Computed values

Crystal  Case  Method  Shortest O-Mo distance from the solute [Å]  Bader charge of the O solute [e]  Voronoi volume of the O solute [Å³]
bcc Mo Σ5 (210)[001] symmetrical tilt grain boundary with O impurity  energetically preferred site, 0.89 nm² of boundary area per solute atom  r²SCAN  2.02  -1.25  11.7